r²SCAN+rVV10 gives the tetragonal HfO2 (001)/orthorhombic PdSe2 (001) interface a work of separation of 0.38 J/m², a shortest distance across of 2.76 Å and an interface dipole of 0.20 eV.
r²SCAN+rVV10 gives the orthorhombic OsAs2 (010)/monoclinic HfSe3 (001) interface a work of separation of 0.34 J/m², a shortest distance across of 3.32 Å and an interface dipole of 0.29 eV.
r²SCAN+rVV10 gives the hexagonal CdSe (10-10)/monoclinic ZrO2 (11-1) interface a work of separation of 0.67 J/m², a shortest distance across of 2.36 Å and an interface dipole of 0.69 eV.
r²SCAN+rVV10 predicts that the η′-Cu6Sn5 (100)/orthorhombic Ca2Si (001) interface (remark: this method failed a lab check: work of separation) has a work of separation of 1.76 J/m².
r²SCAN+rVV10 predicts that the tetragonal BaNb7O9 (001)/cubic IrP3 (100) interface (remark: this method failed a lab check: work of separation) has a work of separation of 1.47 J/m².
r²SCAN+rVV10 predicts that R-3m HgIn(01-12) on Pnnm OsP2(010) (remark: this method failed a lab check: work of separation) has a work of separation of 1.39 J/m².
r²SCAN+rVV10 gives the orthorhombic Y3TaO7 (110)/wurtz-stannite Cu2MgSiS4 (010) interface a work of separation of 1.09 J/m², a shortest distance across of 2.01 Å and an interface dipole of -1.44 eV.
r²SCAN+rVV10 gives the L10 NbIr (101)/trigonal HfSe2 (0001) interface (remark: this method failed a lab check: work of separation) a work of separation of 1.22 J/m².
r²SCAN+rVV10 predicts that the hexagonal Co (10-11)/tetragonal CaO2 (001) interface (remark: this method failed a lab check: work of separation) has a work of separation of 4.39 J/m².
r²SCAN+rVV10 predicts that the cubic AlAs (110)/tetragonal BaTiO3 (110) interface has a work of separation of 1.66 J/m², a shortest distance across of 1.81 Å and an interface dipole of 2.09 eV.
r²SCAN+rVV10 predicts that the trigonal Sc2C (0001)/hexagonal WSe2 (0001) interface (remark: this method failed a lab check: work of separation) has a work of separation of 1.87 J/m².
r²SCAN+rVV10 predicts that the tetragonal Ba2OTe (001)/HfO2 (001) [Pbca] interface has a work of separation of 0.60 J/m², a shortest distance across of 2.74 Å and an interface dipole of -0.90 eV.
r²SCAN+rVV10 predicts that the cubic GaP (100)/tetragonal SmSF (001) interface has a work of separation of 1.05 J/m², a shortest distance across of 2.57 Å and an interface dipole of 0.05 eV.
r²SCAN+rVV10 gives the NiAs-type RhTe (10-10)/orthorhombic Pb3O4 (100) interface (remark: this method failed a lab check: work of separation) a work of separation of 0.34 J/m².
r²SCAN+rVV10 predicts that Pm-3m Pd3Sn(110) on I41/amd HfSiO4(101) (remark: this method failed a lab check: work of separation) has a work of separation of 1.37 J/m².
r²SCAN+rVV10 predicts that the tetragonal ZrSiS (001)/tetragonal Ta2Ni (110) interface has a work of separation of 2.88 J/m², a shortest distance across of 2.44 Å and a contact potential of 0.86 eV.